Simulation summary

Within PET-MAD-S 1.6 (machine-learned potential), zirconium-site lead (PbZr) (site 2 of 3) in Zr5HfN6 (P-1) (on 1 of 10 sublattice sites) is found to have a substitution energy of 6.3 eV.